{"formula": "shorted FeCAP made of (001)-oriented Pca21 Hf₀.₅Zr₀.₅O₂ and (100)-oriented, oxygen-terminated RuO₂ electrodes", "case": "8 cation planes thick, ordered alloy, rutile RuO2 strained to fit the film, abrupt single-domain model, polarization counted from cubic fluorite, with 1/2 H added for each outermost cation at its top interface, polarized away from the top interface", "xc": "spin-polarized r2SCAN+rVV10 on geometries relaxed without spin", "remark": "not checked against measurements; an energy is sensitive to spin; the reference film became distorted at an interface; includes any change in the interface's reconstruction", "uncorrected ΔE_H vs. stoichiometric interface and H₂ (0 K) [eV per H added]": -1.31}
{"formula": "diffusion of the Ti vacancy along the Σ17 (410)[001] symmetric tilt grain boundary in rock-salt TiN", "xc": "RPBE", "remark": "not checked against measurements", "point-defect segregation energy from bulk TiN (negative if exothermic) [eV]": -0.54}
{"formula": "a-InGaZnO (In:Ga:Zn = 3:2:1)", "case": "In atom (bonded to 6 O; 2.79 Å from the defect) at interstitial H (charge +1; as a hydroxyl; nearest metals In at 2.3 Å, In at 2.5 Å, In at 2.6 Å, Zn at 2.7 Å and In at 2.8 Å)", "xc": "DFT (r2SCAN)", "remark": "not checked against measurements; a learned potential made the glass; without the cell's charged background, about 0.2 eV higher per unit of positive charge; with the core hole its sign may differ", "initial-state In 1s binding energy relative to the average for indium in the defect-free film [eV]": -0.04, "In 1s binding energy shift without final-state effects, relative to the same atom in the absence of the defect [eV]": 0.21}
{"formula": "gaseous MnCp(CO)(OH2)", "case": "name: aqua(carbonyl)(cyclopentadienyl)manganese", "xc": "ωB97M-V without VV10//ωB97X-D3(BJ)", "remark": "not checked against measurements; a ground state's spin is unsure", "static electronic polarizability (α_xx + α_yy + α_zz)/3 [Å³]": 17.4}